Simulation summary

Task: estimate the PBEsol on HSE06 geometries result for the complex formed by an Y atom occupying an Al lattice site and a Mg atom occupying an Al lattice site in sapphire (alumina) (charge +2, spin 3/2, about C1 symmetry, nucleus: O with 4 Al at 1.88 to 2.06 Å, 2.43 Å from the atom with the most spin).
Answer: ¹⁷O isotropic hyperfine coupling constant -5.11 MHz, anisotropic ¹⁷O hyperfine coupling constant b (A∥ = a + 2b) -11.0 MHz, CQ(¹⁷O) -1.72 MHz and atomic spin population (Voronoi partitioning) 0.205 electrons

Q: What does HSE06 hybrid DFT give for the complex formed by antisite Si on the Hf sublattice and a F atom occupying an O lattice site in hafnon (hafnium silicate) (charge 0, spin 1/2, about C1 symmetry, nucleus: O with 2 Si at 1.66 to 1.74 Å and 1 Hf at 2.35 Å, 1.74 Å from the atom with the most spin)?
A: The ¹⁷O isotropic hyperfine coupling constant is -78.3 MHz, the anisotropic ¹⁷O hyperfine coupling constant b (A∥ = a + 2b) is -8.22 MHz, the CQ(¹⁷O) is -5.00 MHz, the η_EFG is 0.63, the atomic spin population (Voronoi partitioning) is 0.053 electrons and the l = 0 projected spin population in the atom's PAW sphere is 0.009 electrons.

Q: What does PBEsol on HSE06 geometries give for a Hg atom occupying a Mg lattice site in MgO (magnesium oxide) (charge -1, spin 1/2, about Oh symmetry, nucleus: O with 6 Mg at 2.08 to 2.13 Å, 4.74 Å from the atom with the most spin, mean of 24 alike)?
A: The ¹⁷O isotropic hyperfine coupling constant is -7.89 MHz, the anisotropic ¹⁷O hyperfine coupling constant b (A∥ = a + 2b) is -0.19 MHz, the CQ(¹⁷O) is 0.47 MHz and the atomic spin population (Voronoi partitioning) is 0.002 electrons.

Q: What does r²SCAN on HSE06 geometries give for Hf on Si's site next to interstitial O in α-quartz SiO2 in P3221 (charge +2, spin 1, about C1 symmetry, nucleus: O with 1 O at 1.22 Å, part of the defect and with the most spin) (remark: in a test radical the isotropic part was over 25% off the all-electron value)?
A: The ¹⁷O isotropic hyperfine coupling constant is -60.6 MHz and the anisotropic ¹⁷O hyperfine coupling constant b (A∥ = a + 2b) is 54.3 MHz.

Q: What does DD-PBE0 on HSE06 geometries give for Cl on O's site next to interstitial H in monoclinic ZrO2 in P21/c (charge -1, spin 1/2, on the O site with 3 Zr at a mean 2.09 Å, about C1 symmetry, nucleus: O with 4 Zr at 2.12 to 2.27 Å, 2.12 Å from the atom with the most spin)?
A: The ¹⁷O isotropic hyperfine coupling constant is 1.41 MHz, the anisotropic ¹⁷O hyperfine coupling constant b (A∥ = a + 2b) is -6.12 MHz, the CQ(¹⁷O) is -0.46 MHz and the atomic spin population (Voronoi partitioning) is 0.062 electrons.

Q: What does HSE06 hybrid DFT give for the complex formed by an Y atom occupying a Zr lattice site and a La atom occupying a Zr lattice site in zircon (ZrSiO4) (charge 0, spin 1, about C1 symmetry, nucleus: O with 1 Si at 1.60 Å, 1 Y at 2.29 Å and 1 La at 2.40 Å, 5.61 Å from the atom with the most spin) (remark: the defect's images may have set the spin's place)?
A: The ¹⁷O isotropic hyperfine coupling constant is -9.35 MHz, the anisotropic ¹⁷O hyperfine coupling constant b (A∥ = a + 2b) is -29.5 MHz, the CQ(¹⁷O) is -6.30 MHz, the η_EFG is 0.81, the atomic spin population (Voronoi partitioning) is 0.354 electrons and the l = 0 projected spin population in the atom's PAW sphere is 0.005 electrons.

Q: What does DD-PBE0 on HSE06 geometries give for the complex formed by an O atom occupying a N lattice site and a Li atom occupying an Al lattice site in AlN (aluminum nitride) (charge +1, spin 1, about Cs symmetry, nucleus: O with 3 Al at 1.87 to 1.88 Å and 1 Li at 1.94 Å, part of the defect, 3.45 Å from the atom with the most spin)?
A: The ¹⁷O isotropic hyperfine coupling constant is 0.33 MHz, the anisotropic ¹⁷O hyperfine coupling constant b (A∥ = a + 2b) is 0.23 MHz, the CQ(¹⁷O) is 2.44 MHz and the atomic spin population (Voronoi partitioning) is 0.003 electrons.

Task: estimate the PBEsol on HSE06 geometries result for Mg on Ti's site next to interstitial H in rutile TiO2 in P42/mnm (charge 0, spin 1/2, about C1 symmetry, nucleus: O with 3 Ti at 1.95 to 1.97 Å, 2.73 Å from the atom with the most spin) (remark: this charge is never the stable one).
Answer: ¹⁷O isotropic hyperfine coupling constant -4.84 MHz, anisotropic ¹⁷O hyperfine coupling constant b (A∥ = a + 2b) -6.93 MHz, CQ(¹⁷O) 1.00 MHz and atomic spin population (Voronoi partitioning) 0.043 electrons

Task: estimate the PBEsol on HSE06 geometries result for the complex formed by a Zr atom occupying a Hf lattice site and an Y atom occupying a Hf lattice site in orthorhombic HfO2 (hafnium oxide) in Pca21 (charge 0, spin 1/2, about C1 symmetry, nucleus: O with 3 Hf at 2.05 to 2.15 Å, 2.7 Å from the atom with the most spin) (remark: the electron may be partly the host's own).
Answer: ¹⁷O isotropic hyperfine coupling constant -4.11 MHz, anisotropic ¹⁷O hyperfine coupling constant b (A∥ = a + 2b) -10.5 MHz, CQ(¹⁷O) 0.85 MHz and atomic spin population (Voronoi partitioning) 0.066 electrons

Task: estimate the DD-PBE0 on HSE06 geometries result for Ag on Zn's site next to a vacancy of O in wurtzite ZnO in P63mc (charge 0, spin 1/2, about Cs symmetry, nucleus: O with 4 Zn at 1.94 to 1.99 Å, 3.5 Å from the atom with the most spin, mean of 2 alike) (remark: this charge is never the stable one).
Answer: ¹⁷O isotropic hyperfine coupling constant -13.4 MHz, anisotropic ¹⁷O hyperfine coupling constant b (A∥ = a + 2b) -4.56 MHz, CQ(¹⁷O) -0.84 MHz and atomic spin population (Voronoi partitioning) 0.028 electrons

Task: estimate the DD-PBE0 on HSE06 geometries result for an Ir atom occupying an In lattice site in bixbyite indium oxide (charge +3, spin 3/2, on the In site with 6 O at a mean 2.18 Å, about S6 symmetry, nucleus: O with 4 In at 2.09 to 2.29 Å, 4.02 Å from the atom with the most spin, mean of 6 alike).
Answer: ¹⁷O isotropic hyperfine coupling constant -2.43 MHz, anisotropic ¹⁷O hyperfine coupling constant b (A∥ = a + 2b) -1.23 MHz, CQ(¹⁷O) -1.77 MHz and atomic spin population (Voronoi partitioning) 0.036 electrons

Task: estimate the DD-PBE0 on HSE06 geometries result for the complex formed by a Be atom occupying a Ga lattice site and an Al atom occupying a Ga lattice site in monoclinic gallium oxide (charge 0, spin 1/2, on the Ga site with 4 O at a mean 1.84 Å and the Ga site with 6 O at a mean 2.00 Å, about C1 symmetry, nucleus: O with 1 Be at 1.60 Å and 2 Ga at 1.83 to 1.94 Å, 2.7 Å from the atom with the most spin, the higher in isotropic coupling's size of 2 such).
Answer: ¹⁷O isotropic hyperfine coupling constant -3.14 MHz, anisotropic ¹⁷O hyperfine coupling constant b (A∥ = a + 2b) -3.84 MHz, CQ(¹⁷O) 5.57 MHz and atomic spin population (Voronoi partitioning) 0.019 electrons

Task: estimate the DD-PBE0 on HSE06 geometries result for the complex formed by a W atom occupying a Hf lattice site and a F atom occupying an O lattice site in ordered Hf0.5Zr0.5O2 in Pc (polar orthorhombic phase, Hf and Zr in alternate (001) planes, charge +1, spin 1, on the O site with 2 Hf and 1 Zr at a mean 2.11 Å, about C1 symmetry, nucleus: O with 1 W at 2.06 Å, 1 Hf at 2.15 Å and 2 Zr at 2.18 to 2.29 Å, 2.06 Å from the atom with the most spin).
Answer: ¹⁷O isotropic hyperfine coupling constant 0.70 MHz, anisotropic ¹⁷O hyperfine coupling constant b (A∥ = a + 2b) -2.64 MHz, CQ(¹⁷O) -1.69 MHz and atomic spin population (Voronoi partitioning) 0.059 electrons

Q: What does PBEsol on HSE06 geometries give for the complex formed by a Zr atom occupying a La lattice site and a F atom occupying an O lattice site in hexagonal lanthanum oxide in P-3m1 (charge +1, spin 1/2, on the O site with 6 La at a mean 2.73 Å, about C1 symmetry, nucleus: O with 1 Zr at 2.16 Å and 3 La at 2.49 to 2.64 Å, 2.16 Å from the atom with the most spin)?
A: The ¹⁷O isotropic hyperfine coupling constant is -11.7 MHz, the anisotropic ¹⁷O hyperfine coupling constant b (A∥ = a + 2b) is -1.35 MHz, the CQ(¹⁷O) is -0.72 MHz and the atomic spin population (Voronoi partitioning) is 0.019 electrons.

Q: What does DD-PBE0 on HSE06 geometries give for the complex formed by a Zn atom occupying a Sn lattice site and an Al atom occupying a Sn lattice site in rutile tin dioxide in P42/mnm (charge -2, spin 1/2, about Cs symmetry, nucleus: O with 1 Al at 2.01 Å and 1 Sn at 2.15 Å, with the most spin)?
A: The ¹⁷O isotropic hyperfine coupling constant is -51.3 MHz, the anisotropic ¹⁷O hyperfine coupling constant b (A∥ = a + 2b) is -134 MHz, the CQ(¹⁷O) is -14.3 MHz and the atomic spin population (Voronoi partitioning) is 0.921 electrons.